S in P3221 by hybrid DFT (HSE06) → computed band-gap energy 2.85 eV; vs measured: S (Fddd): band gap 2.6 eV (300 K)
YScTe2SeS in P1, triclinic by DFT (r2SCAN) → total magnetic moment per atom 0.00 Bohr magnetons per atom